| Crystal | Space group | Case | Method | Remark | Defect formation enthalpy ΔH_f [eV] |
|---|---|---|---|---|---|
| Sr3InO | #221 | neutral missing strontium atom (v_Sr), 40-atom simulation cell, with respect to the elemental phases | r²SCAN+D4 | doubtful | 1.92 |
| SnB2TiO6 | #148 | neutral missing boron atom (v_B), 40-atom simulation cell, with respect to the elemental phases | DFT-PBEsol | - | 5.38 |
| FePtPdNi | #119 | neutral platinum-on-palladium antisite defect (Pt_Pd), 32-atom simulation cell, with respect to the elemental phases | DFT-PBEsol | - | -0.28 |
| Ag5Al4 | #139 | neutral missing aluminum atom (v_Al), aluminum-rich, 27 atoms/cell | MACE-MPA-0 (machine-learned potential) | - | 0.29 |